Simulation summary

r2SCAN with semicore states predicts that a Zn atom (bonded to 4 O at 1.94 to 2.00 Å) (the 3rd highest in coupling of 3 such) in a-GaZnO (Ga:Zn = 1:5) (non-defective cell, melt-quench realization 7) (remark: such values missed their lab check; a learned potential made the glass) has a quadrupole coupling C_Q of ⁶⁷Zn of -11.0 MHz.
LAK on r2SCAN geometries gives a Zn atom (bonded to 4 O at 1.88 to 2.07 Å) in a-InZnO (In:Zn = 1:2) (non-defective cell, melt-quench realization 4) (remark: such values missed their lab check; a learned potential made the glass) a quadrupole coupling C_Q of ⁶⁷Zn of 31.0 MHz.
r2SCAN meta-GGA predicts that a Zn atom (bonded to 4 O; 3.07 Å from the defect) at an O vacancy with one H 2.4 Å away (charge -1; as H on metal; the missing O was bonded to 1 Ga and 3 Zn; the metals nearest to the vacant site are Zn at 1.6 Å, Ga at 1.8 Å, Zn at 2.0 Å, Zn at 2.5 Å and Zn at 3.5 Å) in a-GaZnO (Ga:Zn = 1:2) (remark: such values missed their lab check; a learned potential made the glass; metals trap two of the electrons, and in HSE06 such forms are almost never as stable as charge +1) has a quadrupole coupling C_Q of ⁶⁷Zn of -23.8 MHz and a field-gradient asymmetry η of 0.78.
r2SCAN with semicore states predicts that a Zn atom (bonded to 4 O at 1.89 to 2.04 Å) in a-InZnO (In:Zn = 1:3) (non-defective cell, melt-quench realization 6) (remark: such values missed their lab check; a learned potential made the glass) has a quadrupole coupling C_Q of ⁶⁷Zn of 23.9 MHz.
LAK on r2SCAN geometries gives a Zn atom (bonded to 4 O; 3.05 Å from the defect) at interstitial H (charge +1; as a hydroxyl; nearest metals Zn at 2.4 Å, Zn at 2.4 Å, Zn at 2.5 Å, Zn at 2.8 Å and Zn at 2.8 Å) in a-InZnO (In:Zn = 1:5) (remark: such values missed their lab check; a learned potential made the glass) a quadrupole coupling C_Q of ⁶⁷Zn of 29.8 MHz.
LAK on r2SCAN geometries predicts that a Zn atom (bonded to 3 O; to 4 O without the defect; 2.57 Å from the defect) at an O vacancy holding two H (charge +2; as one H on metal and a hydroxyl; the missing O was bonded to 2 Ga and 1 Zn; nearest metals Ga at 1.8 Å, Ga at 1.9 Å, Zn at 2.6 Å, Zn at 3.2 Å and Ga at 3.4 Å) in a-In–Ga–Zn–O with cation ratio In:Ga:Zn = 1:3:6 (remark: such values missed their lab check; a learned potential made the glass) has a quadrupole coupling C_Q of ⁶⁷Zn of 57.0 MHz.
HSE06 on r2SCAN geometries predicts that a Zn atom (bonded to 3 O and 1 H; to 3 O without the defect; 1.70 Å from the defect) at an O vacancy with one H 2.8 Å away (charge -1; as H on metal; the missing O was bonded to 2 Ga and 1 Zn; the metals nearest to the vacant site are Ga at 1.5 Å, Zn at 1.9 Å, Ga at 2.1 Å, Zn at 3.3 Å and Ga at 3.4 Å) in amorphous Ga-Zn oxide (Ga:Zn = 1:1) (remark: such values missed their lab check; a learned potential made the glass; metals trap two of the electrons) has a quadrupole coupling C_Q of ⁶⁷Zn of -20.0 MHz.